With DFT-r2SCAN, we obtain for Ni₁₅Zn₄Ge (No. 123) a distance between the nearest nickel and germanium atoms of 2.49 Å, a first-neighbor distance r(Ni–Ni) of 2.49 Å and a distance between the nearest nickel and zinc atoms of 2.49 Å.
With r2SCAN+U+rVV10, we obtain for K₃HgMn₂Cl₉ (No. 164) a distance between the nearest manganese and chlorine atoms of 2.49 Å, a distance between the nearest mercury and chlorine atoms of 2.62 Å and a distance between the nearest potassium and chlorine atoms of 3.57 Å.